According to r2SCAN meta-GGA, orthorhombic TiGd$_{2}$O$_{5}$ (Pnma, #62) has an energy of formation of -3.66 eV per atom.
At the r2SCAN meta-GGA level, cubic InMn$_{3}$C (Pm-3m, #221) shows an energy of formation of -0.11 eV per atom.
At the r2SCAN+U level, triclinic BiMnO$_{5}$As (P-1, #2) shows an energy of formation of -1.69 eV per atom.
At the r2SCAN meta-GGA level, rhombohedral In$_{2}$Rh$_{3}$S$_{2}$ (R-3m, #166) shows an energy of formation of -0.62 eV per atom.
At the r2SCAN+rVV10 level, trigonal Y$_{2}$P (P-3m1, #164) shows an energy of formation of -1.19 eV per atom.
At the r2SCAN+U level, a random solid solution of Sr$_{0.625}$Ca$_{0.375}$V$_{3}$O$_{7}$ (Pnma, #62) shows an energy of formation of -2.71 eV per atom.
At the r2SCAN meta-GGA level, a random solid solution of Ir$_{0.25}$Rh$_{0.75}$O$_{2}$ (P4$_{2}$/mnm, #136) shows an energy of formation of -0.97 eV per atom.
According to r2SCAN meta-GGA, monoclinic V$_{5}$Se$_{4}$ (C2/m, #12) has an energy of formation of -0.88 eV per atom.
According to r2SCAN+U, a random alloy of Ti3VO7 (P1) has an energy of formation of -3.09 eV per atom.
According to r2SCAN meta-GGA, a random alloy of Ti1.5V0.5GeC (P63/mmc) has an energy of formation of -0.79 eV per atom.
According to r2SCAN meta-GGA, a random solid solution of RhInGa (76.7% Ga) (Pm-3m, #221) has an energy of formation of -0.65 eV per atom.
At the r2SCAN meta-GGA level, perovskite VMnO$_{3}$ shows an energy of formation of -2.35 eV per atom.
According to r2SCAN meta-GGA, a random solid solution of B$_{0.969}$In$_{0.031}$P (F-43m, #216) has an energy of formation of -0.42 eV per atom.
According to r2SCAN+U, a random solid solution of Ca(V$_{0.125}$Al$_{0.875}$)$_{2}$O$_{4}$ (Pnma, #62) has an energy of formation of -3.30 eV per atom.
At the r2SCAN meta-GGA level, Ag3AuF12 (P-1) shows an energy of formation of -1.19 eV per atom.
According to r2SCAN meta-GGA, rhombohedral ZnCr$_{3}$S$_{6}$O$_{24}$ (R3, #146) has an energy of formation of -1.63 eV per atom.
According to r2SCAN meta-GGA, a random solid solution of Zr$_{0.75}$Hf$_{0.25}$Ge$_{2}$ (Cmcm, #63) has an energy of formation of -0.59 eV per atom.
According to r2SCAN meta-GGA, Chevrel phase Mo$_{6}$HoSe$_{8}$ has an energy of formation of -0.83 eV per atom.
At the r2SCAN meta-GGA level, a random solid solution of ZnTi$_{0.375}$Ge$_{0.625}$O$_{3}$ (R-3, #148) shows an energy of formation of -2.08 eV per atom.
At the r2SCAN meta-GGA level, a random alloy of Hf3.75Y1.25Ge4 (Pnma) (remark: The cell didn't keep the structure that is given, since it was strained by 7%, so its values are those of a distorted form) shows an energy of formation of -0.77 eV per atom.
According to r2SCAN meta-GGA, a random alloy of Ga1.833Gd0.167O3 (C2/m) has an energy of formation of -2.18 eV per atom.
According to r2SCAN meta-GGA, a random solid solution of (La$_{0.1}$Bi$_{0.9}$)$_{2}$Sn$_{2}$O$_{7}$ (Fd-3m, #227) (remark: The cell didn't keep the structure that is given, since the atoms of one kind of site moved 0.35 Å together, so its values are those of a distorted form) has an energy of formation of -1.75 eV per atom.
According to r2SCAN meta-GGA, tetragonal TaCrAlO$_{6}$ (P4$_{2}$nm, #102) has an energy of formation of -2.81 eV per atom.
According to r2SCAN+rVV10, a random alloy of AgIn0.75Ga0.25Te2 (I-42d) has an energy of formation of -0.32 eV per atom.